DFT results

Q: What does r²SCAN+U give for RuWO4 (P-421m)?
A: The magnetic moment is 0.00 μB per atom.